DFT results

## (In2O3)0.306(ZnO)0.431(SnO2)0.181(Ga2O3)0.083 glass
r2SCAN with HSE06's shift results
remark: a learned potential made the glass
n at 633 nm: 2.103

## (In2O3)0.538(ZnO)0.462 glass
r2SCAN with HSE06's shift results
remark: a learned potential made the glass
n at 633 nm: 2.178